| crystal | symmetry | system | method | remark | result |
|---|---|---|---|---|---|
| O on N's site in a stack of amorphous Al2O3 between TiN(001) electrodes | - | 4.2 Å inside the electrode from interface 1, at a site bonded to 6 Ti, 8.6×10¹³ per cm² | r²SCAN | one site in one model; not checked against measurements | formation energy at the electrode's Fermi level (against O2 molecules and N2 molecules) -1.67 eV |
| amorphous InGaZnO4 of low density (5.53 g/cm³) | - | In atom (bonded to 5 O; to 4 O without the defect; 3.88 Å from the defect) at interstitial H (charge -1; as a hydroxyl; nearest metals Zn at 2.3 Å, In at 2.6 Å, Zn at 2.9 Å, In at 2.9 Å and Ga at 2.9 Å) | HSE06 on r²SCAN geometries | such values missed their lab check, which had only other elements; a learned potential made the glass; metals trap two of the electrons, and in HSE06 such forms are almost never as stable as charge +1 | quadrupole coupling C_Q of ¹¹⁵In -147 MHz |
| hydroxylated (001) face of monoclinic-phase HfO$_2$ bearing 7.6 bridging OH groups per square nanometer | - | surface Hf atom (bonded to 6 O, and to O of the adsorbate; 1.1 Å below the adsorbate-free surface's top heavy atom) beside reacted acetic acid (split into C2H3O2 (on Hf) and H (on O)), coverage = 0.95/nm2 | r²SCAN ΔSCF on r²SCAN+rVV10 geometries | its lab check passed, but had no case like this; its calibration, in a metal, may not carry over; other products may be lower; less sure for a transition metal in a compound | core-level Hf 4f7/2 binding energy (from the vacuum level of the adsorbate-free surface, calibrated to one measured line) 21.76 eV |
| 4H-SiC | P63mc | interstitial Na, 4H polytype, charge +1, no free-carrier scattering, 1e20 defects/cm³, averaged over directions | r²SCAN + T-matrix and Boltzmann transport | this method missed its lab check on dopants that give free carriers; the defect's scattering is probably a little low | lattice thermal conductivity at 200 K 564 W/(m K); lattice thermal conductivity at 400 K 198 W/(m K); lattice thermal conductivity at 600 K 123 W/(m K) |
| amorphous indium-zinc oxide (1:2 In:Zn) | - | In atom (bonded to 5 O and 1 H; to 5 O without the defect; 1.96 Å from the defect) at interstitial H (charge -1; as H on metal; nearest metals Zn at 1.6 Å, In at 2.0 Å, Zn at 2.3 Å, Zn at 2.8 Å and In at 3.3 Å) | LAK on r²SCAN geometries | such values missed their lab check, which had only other elements; a learned potential made the glass; usually not the lowest form at this charge | quadrupole coupling C_Q of ¹¹⁵In 154 MHz |
| free pair of neutral titanium and palladium atoms | - | lowest state identified, atoms colliding head-on, vs. initial relative kinetic energy | scalar-relativistic CCSD(T) | not checked against measurements | distance of closest approach (at 1 eV) 1.684 Å; distance of closest approach (at 3 eV) 1.606 Å; distance of closest approach (at 10 eV) 1.453 Å; distance of closest approach (at 30 eV) 1.265 Å; distance of closest approach (at 100 eV) 1.025 Å; distance of closest approach (at 300 eV) 0.807 Å |
| an isolated pair of neutral Co and Ba atoms | - | lowest electronic state found, the interaction energy over the bare nuclei's repulsion | scalar-relativistic r²SCAN | not checked against measurements; r2SCAN's free Co atom has a configuration that isn't the lowest in CCSD(T) | screening function (1.6 Å apart) 0.000347; screening function (1.8 Å apart) 3.8e-06; screening function (2 Å apart) -0.000107; screening function (2.2 Å apart) -0.000185 |
| SiO2 on Si(111) | - | O atom (bonded to 2 Si at 1.62 to 1.63 Å with an angle of 120°; 2.7 Å from the defect's centre; 5.8 Å into the amorphous SiO2 from the interface) at an O vacancy (charge 0; 5.1 Å into the amorphous SiO2 from the interface) in a stack | PBEsol ΔSCF on HSE06 geometries | atoms' shifts narrowly missed their lab check; one small model of the interface | core-level O 1s binding-energy shift (relative to the mean line inside the amorphous SiO2 without the defect) -0.14 eV; initial-state part of the O 1s shift (relative to the mean line inside the amorphous SiO2 without the defect) 0.01 eV; final-state (screening) part of the O 1s shift (relative to the mean line inside the amorphous SiO2 without the defect) -0.15 eV |
| cubic AuAl$_2$ (gold dialuminide) | Fm$\bar{3}$m, no. 225 | O substituting for Au in an off-center position | GGA-PBEsol | not checked against measurements | formation energy relative to that of O's most stable site (extreme Au-rich limit, where a native defect costs no energy) 0.94 eV; formation energy relative to that of O's most stable site (extreme Al-rich limit, where a native defect costs no energy) 0.00 eV; formation energy relative to that of O's most stable site (chemical potentials midway between their two extremes) 0.07 eV |
| orthorhombic Sc$_2$Pt$_3$Si$_2$ (scandium platinum silicide) | Pbam, no. 55 | relaxed using the r2SCAN functional, c the shortest axis and b the longest | PBEsol + Boltzmann transport with a constant mean free path | the same calculation in r2SCAN missed its lab check; the mean Hall coefficient's sign depends on the scattering that is assumed; so anisotropic that a polycrystal's value can lie far from the mean | ordinary weak-field Hall coefficient at 295 K (negative if electron-like) (field along a) 19.6 ×10⁻¹⁰ m³/C; ordinary weak-field Hall coefficient at 295 K (negative if electron-like) (field along b) -18.9 ×10⁻¹⁰ m³/C; ordinary weak-field Hall coefficient at 295 K (negative if electron-like) (field along c) -16.3 ×10⁻¹⁰ m³/C; ordinary weak-field Hall coefficient at 295 K (negative if electron-like) (averaged over directions) -5.18 ×10⁻¹⁰ m³/C |
| bare Co(0001) | - | ordered monolayer of the phosphonic acid C11H25O4P (R-PO(OH)2 → RPO3H* + ½ H2, R = 11-hydroxyundecyl), 3.17 molecules per nm², 1 per cell | r²SCAN+rVV10 on rev-vdW-DF2 geometries | this kind of calculation missed its lab check; such changes were mostly too negative | change in work function on coating -0.62 eV |
| gas-phase dissociation Rh(dmae)2 → Rh(dmae) + dmae | - | dmae: 2-dimethylaminoethoxo | B2GP-PLYP-D3(BJ)//ωB97X-D3(BJ) | not checked against measurements; a ground state's spin is unsure | bond dissociation energy at 0 K 5.12 eV |